Simulation summary

H(ads) on Mo(321) predosed with H to 10.8 atoms per nm², 1.67 nm² of surface per periodic cell
functional: optB88-vdW//rev-vdW-DF2
remark: the same calculation in rev-vdW-DF2 missed its lab check on clean surfaces; the clean surface's cell may differ in width
change in adsorption energy from the clean surface (positive if weaker): 0.42 eV